Simulation summary

r2SCAN + a Boltzmann size-effect model predicts that orthorhombic ScPtGa (Pnma) (single-crystalline, (110) top surface, in-plane current with I ⟂ [001], specularity parameter p = 0 at all surfaces) (remark: not checked against measurements; its bulk resistivity comes from a calculation that missed its lab check) has a resistivity of a 5 nm wide square wire at 295 K of 43.9 uOhm cm, a resistivity of a 10 nm wide square wire at 295 K of 33.5 uOhm cm and a resistivity of a 20 nm wide square wire at 295 K of 28.4 uOhm cm.